First-principles data

GGA-PBE run on cubic HgCu2Zr in Fm-3m finished: elastic constant C44 = 73.78 GPa, Poisson's ratio (Hill average) = 0.325, longitudinal speed of sound in a polycrystal = 4.207 km/s, transverse speed of sound in a polycrystal = 2.140 km/s, elastic Debye temperature = 280.6 K
MACE-MPA-0+D3(BJ) (machine-learned potential) run on hexagonal B2NP in P-6m2 finished: elastic constant C44 = 11.52 GPa
PET-MAD-S 1.6 (machine-learned potential) run on Ga4PAs2Sb in R3m finished: elastic constant C44 = 35.98 GPa, Poisson's ratio (Hill average) = 0.237, Vickers hardness (empirical estimate) = 5.981 GPa, longitudinal speed of sound in a polycrystal = 4.741 km/s, transverse speed of sound in a polycrystal = 2.783 km/s, elastic Debye temperature = 320.2 K
PET-OMat-S (machine-learned potential) run on tetragonal Cd2Co3Fe3C2 in P4mm finished: elastic constant C44 = 68.26 GPa, Poisson's ratio (Hill average) = 0.302, longitudinal speed of sound in a polycrystal = 5.718 km/s, transverse speed of sound in a polycrystal = 3.047 km/s, elastic Debye temperature = 449.7 K